Calculated properties

r²SCAN with spin–orbit coupling predicts that triclinic (C8H14N2)Cl2 [No. 2] has a valence spin splitting of 0.00 meV, a valence spin splitting coefficient α of 0.00 eV Å, a conduction spin splitting of 0.00 meV and a conduction spin splitting coefficient α of 0.00 eV Å.
r²SCAN with spin–orbit coupling predicts that M-diniobium pentoxide has a valence spin splitting of 0.00 meV, a valence spin splitting coefficient α of 0.00 eV Å, a conduction spin splitting of 0.00 meV and a conduction spin splitting coefficient α of 0.00 eV Å.